Calculated properties

- amorphous In-Ga-Zn oxide (In:Ga:Zn = 10:1:1), O atom (bonded to 3 In and 1 Zn; 3.70 Å from the defect) at interstitial H (charge +1; as a hydroxyl; nearest metals In at 2.5 Å, In at 2.7 Å, Zn at 2.7 Å, In at 2.9 Å and In at 3.1 Å): r2SCAN meta-GGA (remark: not checked against measurements; a learned potential made the glass; without the cell's charged background, about 0.2 eV higher per unit of positive charge; with the core hole its sign may differ) O 1s binding energy shift without final-state effects, relative to the O average in the defect-free film 0.11 eV, defect-induced initial-state shift in the O 1s binding energy of the same atom 0.06 eV
- polar Pca2₁ phase of HfO2 with 18.8 cat.% Sn, zero stress, one Hf26Sn6O64 special quasirandom structure (SQS): r2SCAN meta-GGA (remark: not checked against measurements; uncertain, as one strain is very soft) VRH bulk modulus 134 GPa, isotropic aggregate shear modulus, (GV + GR)/2 97 GPa
- aluminum interstitial in methylated silica glass (SiCOH) with two methyls per three silicon atoms, in charge state +1, mean value across supercells: DD-PBE0 on r2SCAN geometries (remark: not checked against measurements; the glass is a bond-switching model; an electronic state is unsure; a lower path may be missing) migration energy barrier to a distance of 10 Å, referenced to the lowest site 3.86 eV
- gas-phase reaction MoOCl4 + Si(NH2)(OSiH3)3 → MoO(NH2)Cl3 + SiCl(OSiH3)3, second reactant: a molecular model of an amino group on oxide; surface modeled: silicon oxynitride: CCSD(T)//ωB97X-D3(BJ) (remark: not checked against measurements) ΔH of reaction at 298 K -20.1 kJ mol⁻¹
- inward diffusive transport of C at the mixed Ni–Si termination of NiSi(111), axes b < a < c, 1.3 C atoms/nm², from its most stable site on the surface to that up to 2.15 Å deep: RPBE + harmonic transition-state theory on rescaled rev-vdW-DF2 geometries and vibrations (remark: not checked against measurements; the saddle leads to a state with a displaced host atom) log₁₀(k/s⁻¹) at 200 °C -5.1, log₁₀(k/s⁻¹) at 300 °C -1.9, log₁₀(k/s⁻¹) at 400 °C 0.4
- MeNH2 adsorbed on α-cristobalite SiO2(101) with 2.4 OSiMe3 and 2.4 OH per nm², non-dissociative adsorption, θ = 0.61 nm⁻²: r2SCAN+rVV10 (remark: not checked against measurements; distant slab atoms move, so it may depend on the cell's size; one of several forms of this termination) electronic adsorption energy ΔE_ads, exothermic negative -0.82 eV
- Pt in place of one Rh atom 4.3 Å below the Rh(111) surface: r2SCAN+rVV10 on rescaled rev-vdW-DF2 geometries (remark: the same calculation in rev-vdW-DF2 missed its lab check on pure metals; the slab may have a lower magnetic state) substitutional energy of Pt at the Rh site (μ_Pt and μ_Rh from the pure solids) -0.09 eV
- Mg-substituted polar orthorhombic ZrO2 with Mg on 3.12% of cation sites and 1.56% of the O sites vacant to compensate it, σ = 0, one Zr31MgO63 SQS supercell, coherent polarization reversal with polar/spacer layer exchange: DFT (PBEsol) (remark: the same calculation in r2SCAN+rVV10 missed its lab check; real films switch at far lower fields) intrinsic coercive field from max. dE/dP along the path, forward switching 8.7 MV/cm, intrinsic Ec from the steepest slope of the path (backward) 6.9 MV/cm
- beta-Ga2O3 (No. 12), hydrogen interstitial, charge state +1, free-carrier scattering neglected, directionally averaged: r2SCAN + T-matrix and Boltzmann transport (remark: this method missed its lab check on dopants that give free carriers; the defect's scattering is probably a little low) critical defect density nc for a 10% loss of lattice thermal conductivity (LTC) at 300 K 1.8e+20 per cm³
- isolated neutral P–Tl atom pair, lowest-energy electronic solution found, head-on encounter, energy as ECM: scalar-relativistic MP2 (remark: not checked against measurements) minimum internuclear distance at a collision energy of 300 eV 0.840 Å, minimum internuclear distance at a collision energy of 1000 eV 0.599 Å
- gas-phase reaction AuMe3(py) → AuMe3 + pyridine, py: pyridine: a collision-limit estimate on r2SCAN-D4//PBE0-D3(BJ) (remark: not checked against measurements) log10 of the upper-bound first-order rate constant (s⁻¹) in the high-pressure limit at 200 °C 5.6, log10 of the upper-bound first-order rate constant (s⁻¹) in the high-pressure limit at 300 °C 7.9, log10 of the upper-bound first-order rate constant (s⁻¹) in the high-pressure limit at 400 °C 9.6
- α-Si3N4 (P31c), Sb on Si's site, on the 6c site with 4 N neighbours at a mean 1.74 Å: G0W0 from r2SCAN + r2SCAN relaxation energies (remark: an unsure finite-size correction; the carriers may be the host's own; a charge may not be stable; the host's gap may be too narrow; not converged with the cell's size; not checked against measurements) (2-/3-) level relative to the valence band maximum 5.88 eV
- surface-bound C atom on Si-terminated Mo5Si3(110): rev-vdW-DF2 (remark: this method missed its lab check) formation energy (reference species: CH4(g), H2(g)) 2.12 eV
- a-Ta2O5 with a surface OH coverage of 4.7 per nm², (benzene)(1,3-cyclohexadiene)ruthenium adsorbed, lateral cell area: 1.27 nm²: transition-state theory on ωB97M-V//r2SCAN+rVV10 (remark: not checked against measurements; one patch of a glass that a learned potential made; the slab has a lower form) Arrhenius parameter Ea of molecular desorption at 250 °C 1.24 eV, log10(k_des/s⁻¹) for molecular desorption at 150 °C 3.3, log10(k_des/s⁻¹) for molecular desorption at 250 °C 6.1, log10(k_des/s⁻¹) for molecular desorption at 350 °C 8.0, log10(k_des/s⁻¹) for molecular desorption at 450 °C 9.4
- low-density non-crystalline InGaZnO4 (mass density 4.75 g/cm³), O atom (bonded to 1 In, 1 Ga and 2 Zn; 2.41 Å from the defect) at interstitial H (charge -1; as H on metal; nearest metals In at 1.9 Å, Zn at 1.9 Å, In at 2.3 Å, Ga at 3.1 Å and In at 3.3 Å): LAK on r2SCAN geometries (remark: such values missed their lab check; a learned potential made the glass; usually not the lowest form at this charge; includes a lasting rearrangement of the glass) ¹⁷O QCC (C_Q) -2.45 MHz
- Mo(321) with an adlayer of Br atoms, simulation cell of 1.11 nm² in the surface plane: optB88-vdW//rev-vdW-DF2 adlayer formation energy per adsorbate at 8.1/nm², with gas-phase Br2 as the reference state -2.60 eV, adlayer formation energy per adsorbate at 9.0/nm², with gas-phase Br2 as the reference state -2.42 eV, adlayer formation energy per adsorbate at 10.8/nm², with gas-phase Br2 as the reference state -2.15 eV
- CH3 on Se's site in free-standing monolayer 2H-WSe2: r2SCAN+rVV10 (remark: the same atoms are lower as another defect; not checked against measurements) formation energy when neutral (from graphite, H2 gas and solid Se) 3.04 eV
- isolated cobalt adatom on an unsupported 2H-WS2 monolayer: r2SCAN+rVV10 + spin-orbit coupling (remark: such values missed their lab check) (1+/0) level relative to the valence band maximum 0.65 eV, (1+/0) level's depth below the conduction band minimum 1.06 eV, absolute (+1/0) transition level (vacuum level = 0) -5.08 eV, (0/1-) level relative to the valence band maximum 1.58 eV, (0/1-) level's depth below the conduction band minimum 0.13 eV, absolute (0/-1) transition level (vacuum level = 0) -4.14 eV
- polar orthorhombic (Pca21) ZrO2 with Ce on 12.5% of the cation sites, with the dopants filling adjacent cation planes in turn, normal to the polar phase's b axis, stress-free, Zr28Ce4O64 cell, single domain, axis 1 the long one and 3 along the polarization as counted from fluorite: r2SCAN+rVV10 (remark: not checked against measurements) piezoelectric coefficient d33 -4.3 pm/V, piezoelectric coefficient d31 -1.4 pm/V, piezoelectric coefficient d32 -2.5 pm/V, piezoelectric coefficient d15 -2.1 pm/V, piezoelectric coefficient d24 9.7 pm/V, d33,f of a substrate-clamped film along the c axis -5.63 pm/V
- isolated neutral Si–Au atom pair, CM-frame energies, classical scattering off the repulsive wall of the lowest electronic state found: scalar-relativistic Hartree-Fock (remark: not checked against measurements) transport cross section at 100 eV 4.02 Å², transport cross section at 300 eV 2.53 Å², transport cross section at 1000 eV 1.33 Å², transport cross section at 3000 eV 0.672 Å²
- loss of one H atom from adsorbed HCOOH to the Ir(211) surface, leaving HCOO* and H*: optB88-vdW//rev-vdW-DF2 (remark: not checked against measurements) ΔE_rxn (species adsorbed separately) -1.18 eV
- monoclinic HfO2 (P21/c), F on O's site next to N on O's site, charge 0, on the O site with 3 Hf at 2.04 to 2.14 Å and the O site with 4 Hf at 2.14 to 2.25 Å: r2SCAN meta-GGA mean QTAIM charge q(O) of 3 atoms 3.1 Å from the centre of the defect -1.30 e, Bader atomic charge at a single Hf site (distance to defect centre: 3.1 Å) 2.61 e, Bader atomic charge at a single O site (distance to defect centre: 3.3 Å) -1.35 e, Bader atomic charge at a single Hf site (distance to defect centre: 3.3 Å) 2.65 e, Bader atomic charge at a single O site (distance to defect centre: 3.5 Å) -1.30 e, Bader atomic charge at a single O site (distance to defect centre: 3.8 Å) -1.35 e
- [Au(H2O)2]+ + Cl- = [AuCl(H2O)] + H2O (aqueous): ωB97M-V/SMD//B3LYP-D4 with 12 explicit outer waters (remark: this method missed its lab check; the method's mean absolute error on like measurements is 1.8 log units) log₁₀ K_bind (25 °C) 7.4, ΔrG° at 25 °C -42.4 kJ mol⁻¹
- 180°-twisted HfS2 bilayer shifted halfway from AbC AcB to AbC BaC stacking, compressive normal stress of 4 GPa across the layers, letters run bottom to top, capital letters denote anions: DFT-LDA (remark: not checked against measurements) relative energy (enthalpy) vs. AbC AcB stacking 31.29 meV per unit cell, van der Waals gap (distance between facing atomic planes) 2.646 Å